At the r²SCAN level, IrNi3Si4 (Pm, no. 6) (+0.75% (010) biaxial strain) shows a cell length a of 5.233 Å, a lattice parameter b of 3.318 Å, a length of lattice vector c of 5.827 Å, a volumetric mass density of 7.889 g/cc, an average nearest-neighbor distance ⟨d_NN⟩ of 2.307 Å and a shortest Si–neighbor distance in the first coordination shell of 2.269 Å. According to HSE06+D3(BJ), MgCd2HgTe4 (Cm, no. 8) has a calculated E_gap of 1.52 eV.